compound  space group  system  method  remark  average DOS within approximately ±0.2 eV of the Fermi level [states/eV per atom]
(100) AgNiZn₄ surface  C2/m, no. 12  17.2 Å thick  HSE06 hybrid DFT  doubtful  0.214